First-principles data

Rb₂PmPuO₆ (#225) by DFT (r2SCAN) -> nearest neighbours (Pu–O) 2.01 Å, nearest neighbours (Pm–O) 2.34 Å, nearest neighbours (Rb–O) 3.08 Å
Mg3Pd2Zn9 (Immm) by DFT (r2SCAN) -> states at the Fermi level per eV per atom of its element (Pd 4d) 0.18, states at the Fermi level per eV per atom of its element (Zn 3d) 0.007
RbGaO₂ (#61) by r2SCAN with spin–orbit coupling -> valence spin splitting 0.00 meV, valence spin splitting coefficient α 0.00 eV Å, conduction spin splitting 0.00 meV, conduction spin splitting coefficient α 0.00 eV Å
SrTiV2O8 (C2/c) by DFT (r2SCAN) -> mean Bader basin volume (Sr) 17.6 Å³, mean Bader basin volume (Ti) 6.8 Å³, mean Bader basin volume (V) 7.5 Å³, mean Bader basin volume (O) 16.3 Å³
Hf5CN4 (I4/m) by DFT (r2SCAN) -> nearest neighbours (Hf–C) 2.25 Å, nearest neighbours (Hf–N) 2.26 Å
KSr₂TaO₅ (#71) by DFT (r2SCAN) -> bulk modulus 106 GPa
TlAuUTe₃ (#11) by hybrid DFT (HSE06) -> theoretical least direct gap 0.43 eV
Mg₂Zn₃SeS₄ (#119) by DFT (r2SCAN) -> mean electron mass 0.23 electron masses
Ca₂RhIrN₂ (#47) by DFT (r2SCAN) -> colour CIELAB (L*) 73, colour CIELAB (a*) 7, colour CIELAB (b*) -2, colour CIELAB (C*) 7
Cu₆AgIn (#187) by DFT (r2SCAN) -> bulk modulus 133 GPa
Cs4Au2Te (I-42d) by DFT (r2SCAN) -> theoretical least direct gap with spin-orbit coupling 1.86 eV
Y2Pd4CuGa3 (P-4m2) by DFT (r2SCAN) -> electrons per atom (filled shells, Y 4d) 1.9, band centre from the Fermi level (filled shells, Y 4d) -2.61 eV, electrons per atom (filled shells, Pd 4d) 9.3, band centre from the Fermi level (filled shells, Pd 4d) -3.65 eV, electrons per atom (filled shells, Cu 3d) 9.7, band centre from the Fermi level (filled shells, Cu 3d) -2.82 eV
TlSbTeSe (#160) by r2SCAN+rVV10 shifted to the HSE06 gap -> refractive index at long wavelengths 4.87, electronic permittivity 23.7, refractive index at 589 nm 6.56, birefringence at long wavelengths 0.114, birefringence at 589 nm 0.082, onset of direct absorption at 1 per μm 0.82 eV
InSnSe (#139) by r2SCAN+rVV10 -> states at the Fermi level per eV per atom of its element (In 5s) 0.23, states at the Fermi level per eV per atom of its element (In 5p) 0.088, states at the Fermi level per eV per atom of its element (Sn 5s) 0.051, states at the Fermi level per eV per atom of its element (Sn 5p) 0.32, states at the Fermi level per eV per atom of its element (Se 4p) 0.18
CaYMo₂O₆ (#6) by r2SCAN+U -> distance to the next valence band of its spin 0.00 eV
SrCu₂GaAl₂ (#63) by DFT (r2SCAN) -> field gradient Vzz (Al) 2.37 ×10²¹ V/m², field gradient's asymmetry (Al) 0.68, quadrupole coupling size (Al) 8.40 MHz, highest NQR line (Al) 2.34 MHz